rhombohedral Ca₄Pt₃ intermetallic [#166], (101̄1) face, film thickness 12.4 Å; r²SCAN+SOC (remark: doubtful: it includes the strain energy of another functional's geometry); surface energy γ: 0.92 J/m²
rhombohedral magnesium cadmium zinc oxide (Mg₂Cd₂Zn₃O₇) [#160], neutral Mg monovacancy (VMg) (site 1 of 2), 42 atoms per supercell; DD-RSH-CAM; calculated energy gap between occupied and unoccupied states: 0.667 eV; net μ_spin per cell: 2 μB; max. atomic spin moment ms: 0.800 μB
monoclinic beryllium thallium bromide (BeTlBr₃) [#12]; PET-MAD-S 1.6 (machine-learned potential); bulk modulus: 12 GPa
Ta2Pd4Ag3 [C2/m]; PET-OMAD-S (machine-learned potential); formation energy per atom: -0.20 eV per atom
monoclinic Sr₂Ni₅PdSn intermetallic [#8]; GGA-PBEsol; electronic DOS in a window of about ±0.4 eV centered on the Fermi energy: 1.046 states/eV per atom; VRH shear modulus G: 28.05 GPa; Young's modulus (Voigt–Reuss–Hill average): 76.56 GPa; maximum zone-centre vibrational frequency of the computational cell: 252.3 cm-1; ΔH_mix relative to Sr₂Pd₆Sn (C2/m) and Sr₂Ni₆Sn (C2/m): 10.15 meV/atom; Poisson's ratio (Hill): 0.365
Sc2V2GeSi [P4mm], Ga substituting for Ge, 1 in 4; PBEsol+DMFT; largest local d moment surviving at long times in the paramagnet: 0.281 μB; largest instantaneous d-shell magnetic moment: 1.901 μB
tetragonal W₃MoGe₄Si₄ [#99], neutral Ge monovacancy (VGe) (next to 1 Ge, 4 Si and 5 W), 48 atoms per supercell; r²SCAN; mean outward displacement of first-shell atoms from the defect site: -0.050 Å; max. displacement of host atoms: 0.220 Å
MgAl2O4 [Cmcm], Na substituting for Al, 8.33% Na; HSE; calculated largest eigenvalue gap in the neighborhood of the Fermi level: 5.620 eV; calculated energy gap between occupied and unoccupied states: 0.946 eV; net μ_spin per cell: 2 μB; max. atomic spin moment ms: 0.665 μB
monoclinic silver manganese aluminum sulfide (Ag₂MnAlS₄) [#5]; HSE; calculated E_gap: 0.00 eV
CuAu-ordered copper indium disulfide [#115], Bi-on-S substitution (BiS), substituted fraction x = 1/16; MS0 (remark: doubtful: it includes the strain energy of another functional's geometry); substitution energy: 2.16 eV
monoclinic InB₅N₄As₂ [#8], neutral B monovacancy (VB) (site 2 of 5), 36-atom supercell, referenced to the pure elements; GGA-PBEsol (remark: doubtful: this method may have relaxed the cell to another structure than the given one); formation energy: -0.82 eV
orthorhombic calcium titanium nitride (CaTi₂N₃) [#71]; PET-MAD-S 1.6 (machine-learned potential) (remark: without LO-TO splitting); highest optical phonon frequency at Γ: 614 cm-1
orthorhombic Ta₂WMn intermetallic [#51]; TPSS (remark: doubtful: it includes the strain energy of another functional's geometry); formation energy per atom: -0.14 eV per atom
tetragonal lanthanum orthoantimonate (LaSbO₄) [#88], (001) face, film thickness 11.6 Å; GGA-PBEsol; electron affinity χ: 4.42 eV
orthorhombic NbPtPd₄ intermetallic [#65], (100) face, film thickness 3.9 Å; PET-OMat-S (machine-learned potential); surface energy γ: 1.76 J/m²
tetragonal nickel silicide (Ni₂Si₃) [#116]; GGA-PBEsol; calculated E_gap: 0.00 eV
orthorhombic Pt₃Sn₂ intermetallic [#63], In-on-Sn substitution (InSn) (7-fold site), substituted fraction x = 1/12; MS-PBEl; electronic DOS in a window of about ±0.4 eV centered on the Fermi energy: 0.396 states/eV per atom
stannite CuZn₂InS₄ (100) surface, film thickness 10.8 Å; HISS; ionization energy: 6.12 eV
TaNbCN [P3m1], Sb substituting for Ta (next to 6 C), 1 in 12; HSE; substitution energy: 7.68 eV
trigonal tantalum niobium vanadium carbide (Ta₂Nb₃VC₃) [#156], Cr-on-vanadium substitution (Cr_V), substituted fraction x = 1/4; WC; electronic DOS in a window of about ±0.4 eV centered on the Fermi energy: 0.478 states/eV per atom
tetragonal Zr₄RhGa intermetallic [#97], neutral Rh-on-Zr antisite defect (RhZr), 24 atoms per supercell; r²SCAN+D3(BJ); electronic DOS in a window of about ±0.4 eV centered on the Fermi energy: 0.951 states/eV per atom
orthorhombic Mg₅S₃TeSe [#44]; optB88-vdW (remark: doubtful: it includes the strain energy of another functional's geometry); formation energy per atom: -1.35 eV per atom
trigonal zirconium niobium tungsten nitride (ZrNb₂WN₄) [#156]; GGA-PBEsol; mean atomic volume: 10.6 Å^3/atom
tetragonal SnSi₂Ge₃ [#115]; r²SCAN; unit cell dimension a: 4.051 Å; cell length c: 17.25 Å